Simulation summary

compound, space group, system, functional, remark, result
α-Al2O3, "R-3c, No. 167", "Pt interstitial, charge +1, spin 1/2, about C1 symmetry, nucleus: O with 4 Al at 1.91 to 2.06 Å and 1 Pt at 2.23 Å, 2.23 Å from the atom with the most spin", r2SCAN on HSE06 geometries, -, ¹⁷O quadrupole coupling constant 2.32 MHz; atomic spin population (Voronoi partitioning) 0.088 electrons
m-HfO2, -, "Ta substituting for Hf neighboring S substituting for O, charge 0, spin 1/2, on the O site with 3 Hf at a mean 2.08 Å, about C1 symmetry, nucleus: O with 2 Hf at 2.06 to 2.08 Å and 1 Ta at 2.10 Å, 2.1 Å from the atom with the most spin", r2SCAN on HSE06 geometries, "the sign means little, as η is near 1", ¹⁷O quadrupole coupling constant -2.22 MHz
m-ZrO2, -, "F interstitial neighboring Ti substituting for Zr, charge -2, spin 1/2, about C1 symmetry, nucleus: O with 1 Ti at 2.00 Å and 2 Zr at 2.03 to 2.04 Å, 2.0 Å from the atom with the most spin", r2SCAN on HSE06 geometries, -, ¹⁷O quadrupole coupling constant 1.80 MHz; atomic spin population (Voronoi partitioning) 0.017 electrons